Calculated properties

r2SCAN+rVV10 predicts that NaInTe2 (#166) has a ρ_calc of 5.49 g/cm³, a signed distance to the hull of all other phases (positive above) of 33 meV atom⁻¹ and a cohesion energy of 2.89 eV atom⁻¹.
r2SCAN gives Ca4Bi2O9 (#165) a ρ_calc of 5.53 g/cm³, a signed distance to the hull of all other phases (positive above) of 7 meV atom⁻¹ and a cohesion energy of 4.82 eV atom⁻¹.